First-principles data

According to HSE06 (partly with r²SCAN force constants) + T-matrix and Boltzmann transport, gold substituting for silicon in 4H-silicon carbide in P6$_{3}$mc, no. 186 (4H, Si(h) site, neutral charge state, 3 unpaired electrons, defect concentration 1×10²⁰ cm⁻³) (remark: the same calculation in r2SCAN missed its lab check; leaves out scattering by the defect's spin or reorientation; from a small supercell, whose images affect the defect strongly) has an avg. phonon-defect scattering rate (ΔIFC only, f = 2 THz) of 0.12 ns⁻¹, an avg. phonon-defect scattering rate (ΔIFC only, f = 3 THz) of 0.71 ns⁻¹, an avg. phonon-defect scattering rate (ΔIFC only, f = 4 THz) of 2.8 ns⁻¹, an avg. phonon-defect scattering rate (ΔIFC only, f = 6 THz) of 42 ns⁻¹, an avg. phonon-defect scattering rate (ΔIFC only, f = 8 THz) of 140 ns⁻¹ and an avg. phonon-defect scattering rate (ΔIFC only, f = 12 THz) of 85 ns⁻¹.
According to PBEsol (partly with r²SCAN force constants) + T-matrix and Boltzmann transport, a sulfur substitutional in diamond-cubic germanium (neutral defects at 1e20 cm⁻³) (remark: the same calculation in r2SCAN missed its lab check; rough, as its electronic state depends on the k-points; the host's gap nearly or wholly closes in this functional; the force constants are rough) has an avg. phonon-defect scattering rate (ΔIFC only, f = 0.5 THz) of 0.16 ns⁻¹, an avg. phonon-defect scattering rate (ΔIFC only, f = 1 THz) of 3.4 ns⁻¹, an avg. phonon-defect scattering rate (ΔIFC only, f = 1.5 THz) of 37 ns⁻¹, an avg. phonon-defect scattering rate (ΔIFC only, f = 2 THz) of 56 ns⁻¹, an avg. phonon-defect scattering rate (ΔIFC only, f = 3 THz) of 35 ns⁻¹ and an avg. phonon-defect scattering rate (ΔIFC only, f = 4 THz) of 180 ns⁻¹.
At the HSE06 (partly with r²SCAN force constants) + T-matrix and Boltzmann transport level, nitrogen substituting for oxygen in rutile germania (charge-neutral paramagnetic centers with 1 unpaired electron, N$_{def}$ = 1×10^20 cm^-3) (remark: the same calculation in r2SCAN missed its lab check; leaves out scattering by the defect's spin or reorientation) shows an avg. phonon-defect scattering rate (ΔIFC only, f = 1.5 THz) of 0.026 ns⁻¹, an avg. phonon-defect scattering rate (ΔIFC only, f = 2 THz) of 0.084 ns⁻¹, an avg. phonon-defect scattering rate (ΔIFC only, f = 3 THz) of 0.49 ns⁻¹, an avg. phonon-defect scattering rate (ΔIFC only, f = 4 THz) of 2.8 ns⁻¹, an avg. phonon-defect scattering rate (ΔIFC only, f = 6 THz) of 11 ns⁻¹ and an avg. phonon-defect scattering rate (ΔIFC only, f = 8 THz) of 6.3 ns⁻¹.
At the PBEsol (partly with r²SCAN force constants) + T-matrix and Boltzmann transport level, tantalum substituting for aluminum in cubic aluminum arsenide (defect conc. 1E20/cm³, zero charge, 2 unpaired e⁻) (remark: the same calculation in r2SCAN missed its lab check; leaves out scattering by the defect's spin or reorientation) shows an avg. phonon-defect scattering rate (ΔIFC only, f = 0.5 THz) of 0.022 ns⁻¹, an avg. phonon-defect scattering rate (ΔIFC only, f = 1 THz) of 0.44 ns⁻¹, an avg. phonon-defect scattering rate (ΔIFC only, f = 1.5 THz) of 3.2 ns⁻¹, an avg. phonon-defect scattering rate (ΔIFC only, f = 2 THz) of 24 ns⁻¹, an avg. phonon-defect scattering rate (ΔIFC only, f = 3 THz) of 46 ns⁻¹ and an avg. phonon-defect scattering rate (ΔIFC only, f = 4 THz) of 39 ns⁻¹.
According to PBEsol (partly with r²SCAN force constants) + T-matrix and Boltzmann transport, Al on Ga's site in zinc-blende GaP in F-43m (neutral, 1e20 defects/cm³) (remark: the same calculation in r2SCAN missed its lab check) has an avg. phonon-defect scattering rate (ΔIFC only, f = 0.5 THz) of 0.00014 ns⁻¹, an avg. phonon-defect scattering rate (ΔIFC only, f = 1 THz) of 0.0028 ns⁻¹, an avg. phonon-defect scattering rate (ΔIFC only, f = 1.5 THz) of 0.021 ns⁻¹, an avg. phonon-defect scattering rate (ΔIFC only, f = 2 THz) of 0.11 ns⁻¹ and an avg. phonon-defect scattering rate (ΔIFC only, f = 3 THz) of 1.8 ns⁻¹.
At the r²SCAN + T-matrix and Boltzmann transport level, aluminum substituting for gallium in monoclinic gallium(III) oxide (Ga(tet) site, q = 0, N$_{def}$ = 1e20 cm⁻³) (remark: this method missed its lab check; the longest shear waves are probably too slow) shows an avg. phonon-defect scattering rate (ΔIFC only, f = 1 THz) of 0.013 ns⁻¹.
At the PBEsol (partly with r²SCAN force constants) + T-matrix and Boltzmann transport level, germanium substituting for arsenic in ZB gallium(III) arsenide ([defect] = 1×10²⁰ cm⁻³, q = -1, ignoring scattering from mobile carriers) (remark: the same calculation in r2SCAN missed its lab check on dopants that give free carriers; the defect's scattering is probably a little low; the change in the bonds probably reaches beyond the atoms calculated) shows an avg. phonon-defect scattering rate (ΔIFC only, f = 0.5 THz) of 0.0026 ns⁻¹, an avg. phonon-defect scattering rate (ΔIFC only, f = 1 THz) of 0.060 ns⁻¹, an avg. phonon-defect scattering rate (ΔIFC only, f = 1.5 THz) of 1.0 ns⁻¹, an avg. phonon-defect scattering rate (ΔIFC only, f = 2 THz) of 14 ns⁻¹, an avg. phonon-defect scattering rate (ΔIFC only, f = 3 THz) of 14 ns⁻¹ and an avg. phonon-defect scattering rate (ΔIFC only, f = 4 THz) of 0.35 ns⁻¹.
According to r²SCAN + T-matrix and Boltzmann transport, P on Sb's site in AlSb in F-43m (neutral, 1e20 defects/cm³) (remark: this method missed its lab check) has an avg. phonon-defect scattering rate (ΔIFC only, f = 0.5 THz) of 0.0057 ns⁻¹, an avg. phonon-defect scattering rate (ΔIFC only, f = 1 THz) of 0.14 ns⁻¹, an avg. phonon-defect scattering rate (ΔIFC only, f = 1.5 THz) of 1.8 ns⁻¹, an avg. phonon-defect scattering rate (ΔIFC only, f = 2 THz) of 14 ns⁻¹ and an avg. phonon-defect scattering rate (ΔIFC only, f = 3 THz) of 43 ns⁻¹.
According to r²SCAN + T-matrix and Boltzmann transport, magnesium substituting for germanium in zinc-blende GeSi (ordered structure, neutral charge state, 2 unpaired electrons, defect concentration 1×10²⁰ cm⁻³) (remark: this method missed its lab check; leaves out scattering by the defect's spin or reorientation; the change in the bonds probably reaches beyond the atoms calculated; rough, as its electronic state depends on the k-points; the real, disordered material conducts heat much less well; sensitive to a small gap between the defect's levels) has an avg. phonon-defect scattering rate (ΔIFC only, f = 0.5 THz) of 0.055 ns⁻¹, an avg. phonon-defect scattering rate (ΔIFC only, f = 1 THz) of 0.98 ns⁻¹, an avg. phonon-defect scattering rate (ΔIFC only, f = 1.5 THz) of 7.1 ns⁻¹, an avg. phonon-defect scattering rate (ΔIFC only, f = 2 THz) of 120 ns⁻¹, an avg. phonon-defect scattering rate (ΔIFC only, f = 3 THz) of 110 ns⁻¹ and an avg. phonon-defect scattering rate (ΔIFC only, f = 4 THz) of 83 ns⁻¹.
At the r²SCAN + T-matrix and Boltzmann transport level, an iron substitutional in silicon-I (q = -1, 1 unpaired spin, defect density 1e20 cm⁻³, without phonon-carrier scattering) (remark: this method missed its lab check on dopants that give free carriers; leaves out scattering by the defect's spin or reorientation; rough, as its electronic state depends on the k-points) shows an avg. phonon-defect scattering rate (ΔIFC only, f = 1 THz) of 39 ns⁻¹, an avg. phonon-defect scattering rate (ΔIFC only, f = 1.5 THz) of 1300 ns⁻¹, an avg. phonon-defect scattering rate (ΔIFC only, f = 2 THz) of 160 ns⁻¹, an avg. phonon-defect scattering rate (ΔIFC only, f = 3 THz) of 60 ns⁻¹, an avg. phonon-defect scattering rate (ΔIFC only, f = 4 THz) of 87 ns⁻¹ and an avg. phonon-defect scattering rate (ΔIFC only, f = 6 THz) of 93 ns⁻¹.
At the PBEsol (partly with r²SCAN force constants) + T-matrix and Boltzmann transport level, interstitial fluorine in zinc-blende boron nitride ([defect] = 1×10²⁰ cm⁻³, q = -1, ignoring scattering from mobile carriers) (remark: the same calculation in r2SCAN missed its lab check on dopants that give free carriers; the defect's scattering is probably a little low) shows an avg. phonon-defect scattering rate (ΔIFC only, f = 3 THz) of 0.50 ns⁻¹, an avg. phonon-defect scattering rate (ΔIFC only, f = 4 THz) of 1.7 ns⁻¹, an avg. phonon-defect scattering rate (ΔIFC only, f = 6 THz) of 9.5 ns⁻¹, an avg. phonon-defect scattering rate (ΔIFC only, f = 8 THz) of 34 ns⁻¹, an avg. phonon-defect scattering rate (ΔIFC only, f = 12 THz) of 280 ns⁻¹ and an avg. phonon-defect scattering rate (ΔIFC only, f = 16 THz) of 200 ns⁻¹.
According to PBEsol (partly with r²SCAN force constants) + T-matrix and Boltzmann transport, carbon substituting for nitrogen in beta-silicon nitride (N(2c) site on the threefold axis, neutral charge state, 1 unpaired electron, defect concentration 1 × 10²⁰ cm⁻³) (remark: the same calculation in r2SCAN missed its lab check; leaves out scattering by the defect's spin or reorientation; this method makes the pure crystal's conductivity far too high) has an avg. phonon-defect scattering rate (ΔIFC only, f = 2 THz) of 0.13 ns⁻¹, an avg. phonon-defect scattering rate (ΔIFC only, f = 3 THz) of 1.0 ns⁻¹, an avg. phonon-defect scattering rate (ΔIFC only, f = 4 THz) of 1.7 ns⁻¹, an avg. phonon-defect scattering rate (ΔIFC only, f = 6 THz) of 23 ns⁻¹, an avg. phonon-defect scattering rate (ΔIFC only, f = 8 THz) of 38 ns⁻¹ and an avg. phonon-defect scattering rate (ΔIFC only, f = 12 THz) of 28 ns⁻¹.
At the r²SCAN + T-matrix and Boltzmann transport level, boron substituting for indium in cubic indium(III) phosphide in F-43m, no. 216 (neutral defects at 1e20 cm⁻³) (remark: this method missed its lab check) shows an avg. phonon-defect scattering rate (ΔIFC only, f = 0.5 THz) of 0.041 ns⁻¹, an avg. phonon-defect scattering rate (ΔIFC only, f = 1 THz) of 1.0 ns⁻¹, an avg. phonon-defect scattering rate (ΔIFC only, f = 1.5 THz) of 11 ns⁻¹, an avg. phonon-defect scattering rate (ΔIFC only, f = 2 THz) of 46 ns⁻¹ and an avg. phonon-defect scattering rate (ΔIFC only, f = 3 THz) of 66 ns⁻¹.
At the r²SCAN + T-matrix and Boltzmann transport level, molybdenum substituting for zinc in B4 zinc(II) oxide ([defect] = 1×10²⁰ cm⁻³, q = +4, ignoring scattering from mobile carriers) (remark: this method missed its lab check on dopants that give free carriers; the defect's scattering is probably a little low; the change in the bonds probably reaches beyond the atoms calculated; the longest shear waves are probably too slow; rough, as a distortion around the defect is nearly unstable) shows an avg. phonon-defect scattering rate (ΔIFC only, f = 0.5 THz) of 0.76 ns⁻¹ and an avg. phonon-defect scattering rate (ΔIFC only, f = 1 THz) of 7.4 ns⁻¹.
At the r²SCAN + T-matrix and Boltzmann transport level, a nitrogen substitutional in cubic diamond (carbon) (charge-neutral paramagnetic centers with 1 unpaired electron, N$_{def}$ = 1×10^20 cm^-3) (remark: this method missed its lab check; leaves out scattering by the defect's spin or reorientation) shows an avg. phonon-defect scattering rate (ΔIFC only, f = 4 THz) of 0.094 ns⁻¹, an avg. phonon-defect scattering rate (ΔIFC only, f = 6 THz) of 0.52 ns⁻¹, an avg. phonon-defect scattering rate (ΔIFC only, f = 8 THz) of 1.9 ns⁻¹, an avg. phonon-defect scattering rate (ΔIFC only, f = 12 THz) of 16 ns⁻¹, an avg. phonon-defect scattering rate (ΔIFC only, f = 16 THz) of 63 ns⁻¹ and an avg. phonon-defect scattering rate (ΔIFC only, f = 24 THz) of 54 ns⁻¹.
According to PBEsol (partly with r²SCAN force constants) + T-matrix and Boltzmann transport, F on N's site in wurtzite GaN in P63mc (charge +2, no free-carrier scattering, 1e20 defects/cm³) (remark: the same calculation in r2SCAN missed its lab check on dopants that give free carriers; the defect's scattering is probably a little low) has an avg. phonon-defect scattering rate (ΔIFC only, f = 1 THz) of 0.060 ns⁻¹, an avg. phonon-defect scattering rate (ΔIFC only, f = 1.5 THz) of 0.37 ns⁻¹, an avg. phonon-defect scattering rate (ΔIFC only, f = 2 THz) of 1.6 ns⁻¹, an avg. phonon-defect scattering rate (ΔIFC only, f = 3 THz) of 57 ns⁻¹, an avg. phonon-defect scattering rate (ΔIFC only, f = 4 THz) of 74 ns⁻¹ and an avg. phonon-defect scattering rate (ΔIFC only, f = 6 THz) of 60 ns⁻¹.